Crystal, Space group, Case, Method, Result
cubic UFeBa2O6, Fm-3m, -, r²SCAN+U, hull distance 0.0 meV/atom; density 7.50 g/cm^3
MnPt3O8, R-3m, at 600 K, r²SCAN+rVV10, "single-grain lattice thermal conductivity κl (a axis, 100 nm grain) 29 W/mK; intragrain lattice thermal conductivity along b for a grain size of 100 nm 29 W/mK; phonon thermal conductivity in the c direction inside one 100 nm grain 1.5 W/mK"
YNiSb, F-43m, at 600 K, DFT-r2SCAN, frequency at which the normalised accumulated lattice thermal conductivity reaches 50% 95 1/cm; frequency at which the normalised accumulated lattice thermal conductivity reaches 90% 141 1/cm
monoclinic Sr6Te3Se2S, C2/m, -, r²SCAN+rVV10 and r²SCAN, dimensionless Fröhlich hole–phonon coupling constant 1.88; hole polaron binding energy 47 meV; polaron-renormalised hole mass 0.90 m_e; average LO phonon energy 25 meV
cubic Pt4Cu3CaO12, Im-3, -, DFT-r2SCAN, distance between the nearest copper and oxygen atoms 1.93 Å; distance between the nearest platinum and oxygen atoms 2.02 Å; distance between the nearest calcium and oxygen atoms 2.62 Å
tetragonal AlAuSe2, P42/m, positive charge carriers (holes), r²SCAN + spin-orbit coupling, maximum PF/τ at 300 K 7.8 ×10¹⁰ W/(m K² s); maximum PF/τ at 600 K 18 ×10¹⁰ W/(m K² s); maximum PF/τ at 900 K 26 ×10¹⁰ W/(m K² s)
orthorhombic CrBi2O6, Aea2, -, DFT-r2SCAN, upper limit of the phonon spectrum 993 1/cm; maximum longitudinal phonon frequency at the Gamma point 993 1/cm; phonon band center 325 1/cm; equivalent Debye temperature for the first phonon frequency moment 623 K; largest gap in the phonon spectrum 275 1/cm; zero-point energy (ZPE) 60.4 meV/atom
trigonal ScY2N3, P-3m1, -, HSE06 + spin-orbit coupling, "S (undoped, 600 K) -335 uV/K; S (undoped, 900 K) -228 uV/K"
cubic Ag3AsS4 (silver thioarsenate), P-43n, mobile electrons, HSE06 + spin-orbit coupling, S at carrier concentration 1e+18 cm⁻³ and T = 300 K -307 uV/K; S at carrier concentration 1e+19 cm⁻³ and T = 300 K -130 uV/K; S at carrier concentration 1e+20 cm⁻³ and T = 300 K -35 uV/K
orthorhombic IrBa2O5, Pnma, -, DFT-r2SCAN, pressure dependence ∂νi/∂P of the highest-frequency vibration 5.0 cm-1/GPa; mode Grüneisen parameter γ of the highest optical phonon 0.60; lowest mode gamma of vibrations at 50 cm-1 or higher 0.26; bulk modulus of elasticity 89 GPa
monoclinic AgYSeS, P21, -, HSE06 + spin-orbit coupling, "σ/τ in the direction of maximum conductivity at zero doping and T = 900 K 2.4e-05 ×10¹⁸ per Ω m s; relaxation-time-normalized conductivity at 900 K (undoped, second-highest principal value) 2e-05 ×10¹⁸ per Ω m s; undoped electrical conductivity over relaxation time along the third principal axis at 900 K 1.7e-05 ×10¹⁸ per Ω m s"
monoclinic NbNaO2F2, P21/c, at 300 K, DFT-r2SCAN, "single-grain lattice thermal conductivity κl (a axis, 100 nm grain) 1.1 W/mK; intragrain lattice thermal conductivity along b for a grain size of 100 nm 2.2 W/mK; phonon thermal conductivity in the c direction inside one 100 nm grain 2.6 W/mK"